First-principles data

## an O vacancy near the interface of Al2O3 on In-terminated InP(001), 0.7 Å into the amorphous Al2O3 from interface 2, the lower cation-terminated (001) face of InP against Al2O3, at a site bonded to 2 Al + 1 In
DFT-HSE06 results
remark: one site in one model; a metastable level; a lower structure may be missing; this method missed its lab check
transition level above valence band of InP (+2/+1): 0.42 eV
transition level below conduction band of InP (+2/+1): 0.90 eV
transition level above valence band of amorphous Al2O3 (+2/+1): 1.76 eV
transition level below conduction band of amorphous Al2O3 (+2/+1): 3.68 eV

## Ta(CH3)3Cl2 + SiCl2 → Ta(SiCl3)(CH3)3Cl (insertion, gas phase)
ωB97X-D3(BJ) results
Ta-Cl distance (reacting bond in the first reactant): 2.33 Å
Ta-Cl Mayer bond order (reacting bond in the first reactant): 1.11
Hirshfeld charge on the Ta in the first reactant: 0.68 e

## cleavage of the Si–O bond of Si(CH3)2(OH)–OSiH3, a molecular model of a low-κ organosilicate dielectric, by HF together with HCl in water, 3 further explicit waters, etchant at 1 mol/L, its parts already together, an alternative to the lowest path found, associative path
r2SCAN-D4/SMD//B3LYP-D4 results
remark: this method missed its lab check
Gibbs energy barrier at 25 °C (largest rise from the reactants or any minimum reached first): 65.8 kJ/mol

## bimolecular gas-phase exchange PtF6 + Al(CH3)2Cl → PtClF5 + Al(CH3)2F
ωB97X-D3(BJ) results
reaction entropy at 298 K and 1 bar: 19.7 J/(mol K)
zero-point contribution to the reaction enthalpy: -1.8 kJ/mol

## In-Ga-Zn oxide (amorphous, 2:3:1 metal atomic ratio), O atom (bonded to 2 In and 2 Ga; 3.83 Å from the defect) at interstitial H (charge +1; as a hydroxyl; nearest metals Ga at 2.4 Å, Ga at 2.6 Å, In at 2.7 Å, Ga at 2.8 Å and Ga at 3.0 Å)
HSE06 on r2SCAN geometries results
remark: such values missed their lab check; a learned potential made the glass
quadrupole coupling C_Q of ¹⁷O: 2.92 MHz

## 4H-CSi, complex formed by a Mg-on-Si substitution and a Si-on-C antisite, on the quasi-cubic site of C and the quasi-cubic site of Si, net spin 1 μB at charge -1 and 0 μB at charge -2
DFT-HSE06 results
remark: the pair isn't bound at some charges; such energies were too low in their lab check
vertical emission energy if radiative (electron capture at charge -1): 0.44 eV
vertical photoionization energy (electron release from charge -2): 1.09 eV
vertical emission energy if radiative (hole capture at charge -2): 2.05 eV
vertical photoionization energy (hole release from charge -1): 2.70 eV

## individual cobalt atom adsorbed on the (110) surface of copper under an equibiaxial compressive strain of 1.5%
DFT-PBEsol results
remark: the same calculation in r2SCAN+rVV10 missed its lab check on metal adatoms
adsorption energy from the free atom (negative if bound): -4.120 eV

## monoclinic HfO2 (P21/c), Al on Hf's site next to Lu on Hf's site, charge -1, spin 1/2, about C1 symmetry, nucleus: Hf with 7 O at 2.02 to 2.30 Å, 2.14 Å from the atom with the most spin
DD-PBE0 on HSE06 geometries results
remark: this charge is never the stable one; the isotropic part lacks core polarization
isotropic ¹⁷⁷Hf hyperfine coupling a: -22.3 MHz
axial ¹⁷⁷Hf hyperfine coupling b (A∥ = a + 2b): 0.91 MHz

## BP (F-43m) with Ge on 6.25% of the B sites (2.7×10²¹ cm⁻³), periodic array of neutral dopants, at the undoped r2SCAN lattice, no spin-orbit coupling
TASK on r2SCAN geometries results
remark: not checked against measurements
Fermi level above the conduction band edge (undoped host with as many electrons in rigid bands): 0.496 eV
density of states at the Fermi level (undoped host with as many electrons in rigid bands): 8.7e+21 per eV per cm³

## fluorinated wurtzite ZnO(10-10), with 11.9 F per nm², Cl atom (bonded to 2 Zn of the surface) of reacted AlCl3 (split into AlCl2 (on F and O) and Cl (on Zn)), coverage 0.75 per nm²
r2SCAN ΔSCF on r2SCAN+rVV10 geometries results
remark: not checked against measurements; the surface is metastable, as it has a lower form; other products may be lower
core-level Cl 2p3/2 binding-energy shift (relative to Cl bonded to Al in gaseous AlCl3): -0.84 eV
initial-state part of the Cl 2p3/2 shift (relative to Cl bonded to Al in gaseous AlCl3): 0.81 eV
final-state (screening) part of the Cl 2p3/2 shift (relative to Cl bonded to Al in gaseous AlCl3): -1.65 eV

## single Mn adatom on the Mg(0001) surface
r2SCAN+rVV10 results
distance to the nearest Mg atom (at its lowest site): 2.86 Å
height above the clean surface's outermost atom (at its lowest site): 2.05 Å
magnitude of its Hirshfeld spin moment (at its lowest site): 5.01 μB

## amorphous InGaZnO4 cooled from the melt at 3 K/ps, Zn atom (bonded to 5 O; 3.29 Å from the defect) at an O vacancy with one H 2.4 Å away (charge -1; as H on metal; the missing O was bonded to 2 Ga and 1 Zn; the metals nearest to the vacant site are Zn at 1.4 Å, Ga at 1.4 Å, Ga at 2.0 Å, Zn at 3.4 Å and Zn at 3.7 Å)
DFT-r2SCAN results
remark: such values missed their lab check; a learned potential made the glass; it may ionize in a larger cell; metals trap two of the electrons, and in HSE06 such forms are almost never as stable as charge +1
quadrupole coupling C_Q of ⁶⁷Zn: -32.8 MHz
field-gradient asymmetry η: 0.40

## H-terminated Ge(111) (one H per surface Ge atom), etch step (*Ge)GeHF2 + HF(g) + H2O(g) → *GeH + GeHF3(g) + H2O(g) (HF breaking the last Ge-Ge back bond, with H2O as the proton's relay), 1.25 nm² cell
HSE06-D3(BJ)//r2SCAN+rVV10 results
remark: r2SCAN+rVV10 missed its lab check on barriers; a lower path may exist
activation barrier (from the adsorbed state): 1.88 eV
transition-state energy (relative to the separated reactants): 1.04 eV
reverse barrier (from the adsorbed products): 1.21 eV

## HfO4Zr (No. 7), complex formed by a W-on-Hf substitution and an Y-on-Hf substitution, polar orthorhombic phase, Hf and Zr in alternate (001) planes, charge -1, spin 1, about C1 symmetry, nucleus: W with 7 O at 2.03 to 2.29 Å, part of the defect and with the most spin
PBEsol on HSE06 geometries results
net spin on the atom (in its Voronoi cell): 1.375 electrons

## GaN, complex formed by a Zn-on-Ga substitution and a Zn-on-Ga substitution, charge -1, spin 1/2, about Cs symmetry, nucleus: Ga with 4 N at 1.92 to 1.95 Å, 3.7 Å from the atom with the most spin, mean of 2 alike
DD-PBE0 on HSE06 geometries results
remark: the isotropic part lacks core polarization
isotropic ⁶⁹Ga hyperfine coupling a: -17.9 MHz
axial ⁶⁹Ga hyperfine coupling b (A∥ = a + 2b): 0.34 MHz

## monoclinic Ga2O3, complex formed by an In-on-Ga substitution and interstitial O, in its lowest form at each charge
DD-r2SCAN results
remark: the pair may not be bound; not checked against measurements
lowest principal value of the elastic dipole (positive if it expands the crystal) (charge 0): 14.9 eV
middle principal value of the elastic dipole (positive if it expands the crystal) (charge 0): 21.0 eV
highest principal value of the elastic dipole (positive if it expands the crystal) (charge 0): 22.3 eV

## single CuInP2S6-type layer of CuBiP2S6, relaxed from a polar start, dipole pointing up
DFT-r2SCAN results
remark: the same calculation in r2SCAN+rVV10 missed its lab check; another form is lower than the polar one
height of the mobile cation above the layer's middle: 1.386 Å

## gaseous GeMe3(dmp), name: (3-dimethylaminopropyl)trimethylgermane
binary-encounter-Bethe (BEB) theory on G0W0 levels//ωB97X-D3(BJ) results
remark: not checked against measurements
total electron-impact ionization cross section at 10 eV: 0.270 Å²
total electron-impact ionization cross section at 12 eV: 1.37 Å²
total electron-impact ionization cross section at 15 eV: 4.51 Å²
total electron-impact ionization cross section at 20 eV: 11.7 Å²
total electron-impact ionization cross section at 30 eV: 21.9 Å²
total electron-impact ionization cross section at 50 eV: 29.8 Å²

## α-Al2O3 (No. 167), complex formed by a C-on-Al substitution and a Ge-on-Al substitution, charge -1, spin 1/2, about C3 symmetry, nucleus: O with 4 Al at 1.89 to 2.00 Å, 2.67 Å from the atom with the most spin, mean of 3 alike
r2SCAN on HSE06 geometries results
remark: this charge is never the stable one
quadrupole coupling eQVzz/h of ¹⁷O: 2.03 MHz
net spin on the atom (in its Voronoi cell): 0.051 electrons

## a 2-atom Fe cluster on bare TaC(100), lowest flat-lying form
r2SCAN+rVV10 results
shortest Fe-Fe distance within the cluster: 2.51 Å
shortest distance to a surface C atom: 1.86 Å
net Bader charge on the cluster: 0.26 e
net Hirshfeld spin moment on the cluster: 6.4 μB
adhesion energy against the free cluster frozen in this shape (positive if bound): 5.43 eV

## AlCTi2 (No. 194), Ni-on-Ti substitution
PBEsol on r2SCAN geometries results
remark: not checked against measurements
solution energy (against bulk Ni and bulk Ti): 2.46 eV

## transition state 2 of the Si(OSiH3)F2-OSiH3 + OH⁻ reaction in aqueous solution (Si–O scission, cluster model of SiO2), 4 further explicit waters, etchant at 1 mol/L, associative path; at this point: Si-O breaks
B3LYP-D4/C-PCM results
Si-O distance (bond to the leaving group): 2.729 Å
magnitude of the imaginary frequency: 71 cm-1

## interstitial H in amorphous In-Sn-O with an In/Sn atomic ratio of 1/1
DD-PBE0 results
remark: a learned potential made the glass; not checked against measurements
standard deviation over sites of the transition level (+1/-1, counting only the hydride at -1): 0.17 eV

## In-Ga-Zn oxide (amorphous, 3:2:1 metal atomic ratio), Ga atom (bonded to 4 O; 3.55 Å from the defect) at interstitial H (charge -1; as a hydroxyl; nearest metals In at 2.4 Å, Zn at 2.4 Å, In at 2.5 Å, Ga at 2.6 Å and In at 3.1 Å)
DFT-r2SCAN results
remark: not checked against measurements; a learned potential made the glass; metals trap two of the electrons, and in HSE06 such forms are almost never as stable as charge +1; without the cell's charged background, about 0.2 eV higher per unit of positive charge; with the core hole its sign may differ
initial-state Ga 1s binding-energy shift (relative to its element's mean in the defect-free film): -0.01 eV
initial-state Ga 1s binding-energy shift (relative to the same atom without the defect): 0.01 eV

## aqueous cleavage of the B-O bond of [BF3-OSiH3]⁻ (a cluster model of borosilicate glass) by acid hydrolysis with H3O⁺, 3 further explicit waters, etchant at 1 mol/L, direct path with no adduct
ωB97M-V/C-PCM//B3LYP-D4 results
remark: this method missed its lab check; the change with temperature is unreliable
log10 of the Eyring rate per bond in s⁻¹ (80 °C, 1 mol/L of etchant): -1.1
log10 of the Eyring rate per bond in s⁻¹ (160 °C, 1 mol/L of etchant): 0.2

## gas-phase DEA channel LaCl2(NiPr2) + e⁻ → LaCl2 + NiPr2⁻
ωB97M-V//ωB97X-D3(BJ) results
remark: not checked against measurements
thermochemical threshold energy at 0 K: 3.15 eV

## amorphous Si3N4 with 4.3 NH2 and 4.3 NH per nm², band of the Si-N stretch of NH2 bonded to Si (the lower in wavenumber of 2 such; 2 modes per cell) at the reacting site after the step N-H* + SiMe3(NMe2) → N-SiMe3* + HNMe2, 1.2 nm² cell
r2SCAN+rVV10 results
remark: one small patch, and a learned potential made the glass; the product may have lower forms
mean length of the stretching bonds: 1.738 Å
Cartesian force constant between the bond's two atoms (along the bond): 18.9 eV/Å²

## the reaction Ir(cod)(Cp)* → Ir(Cp)* + cod* on Ir(211) precovered with 7.7 CO per nm², 1.82 nm² cell, cod: 1,5-cyclooctadiene
harmonic transition-state theory on optB88-vdW//rev-vdW-DF2 results
remark: the same calculation in rev-vdW-DF2 missed its lab check on clean surfaces' barriers; the barrier may be too high, as the path starts above the reactants' lowest state; no saddle was found on the path; may be too fast, as any rise to the separated fragments isn't counted
log10 of the forward rate constant in s⁻¹ (200 °C): -48.7
log10 of the forward rate constant in s⁻¹ (300 °C): -37.7
log10 of the forward rate constant in s⁻¹ (400 °C): -30.0
log10 of the reaction probability per collision from the gas (300 °C, if the layer doesn't block it): -40.7

## AlH(CH3)2 adsorbed on Al/Ir-terminated IrAl(110) precovered with 7.8 Cl per nm², 1.02 nm² cell
RPBE//rev-vdW-DF2 results
remark: the same calculation in rev-vdW-DF2 missed its lab check on clean surfaces; an adsorbed state may be short-lived; it may split as it lands; a bond is so stretched that an adsorbate may be little more than its pieces; it binds differently on the clean surface
change in adsorption energy from the clean surface (positive if weaker): 1.44 eV

## single zinc adatom on the chlorine-terminated (111) surface of silicon (one chlorine atom per top-layer atom)
transition-state theory on PBEsol results
remark: the same calculation in r2SCAN+rVV10 missed its lab check on barriers; a barrier under about 0.01 eV isn't resolved; the prefactor is assumed, and may be tenfold off; only a scale, as the barrier is under 3 kT
rate per path of hopping in the easiest direction (25 °C): 4.7e+12 s⁻¹
rate per path of hopping in the easiest direction (100 °C): 6.3e+12 s⁻¹
rate per path of hopping in the easiest direction (250 °C): 9.3e+12 s⁻¹
rate per path of hopping in the easiest direction (400 °C): 1.2e+13 s⁻¹

## the second transition state in the aqueous oxidation of the Si-Si bond of SiH(OSiH3)(SiH3)-SiH3 (a cluster model of silicon's native oxide) by peracetic acid with HF, 3 further explicit waters, etchant at 1 mol/L, its parts already together, multistep oxidation; at this point: Si-O forms, Si-Si breaks, O-O breaks and H transfer
ωB97M-V/SMD//B3LYP-D4 results
Si-Si Wiberg bond order (bond to the leaving group): 0.79
intrinsic atomic orbital charge on the central Si: 0.82 e
intrinsic atomic orbital charge on the leaving Si: 0.34 e

## a-In-Ga-O (cation ratio In:Ga = 1:1), O atom (bonded to 3 In and 1 Ga; 3.64 Å from the defect) at an O vacancy holding one H (charge +1; as H on metal; the missing O was bonded to 3 In and 1 Ga; nearest metals Ga at 1.9 Å, In at 2.3 Å, In at 2.6 Å, In at 2.7 Å and Ga at 3.6 Å)
DFT-r2SCAN results
remark: not checked against measurements; a learned potential made the glass; without the cell's charged background, about 0.2 eV higher per unit of positive charge; with the core hole its sign may differ
initial-state O 1s binding-energy shift (relative to its element's mean in the defect-free film): 0.13 eV
initial-state O 1s binding-energy shift (relative to the same atom without the defect): 0.09 eV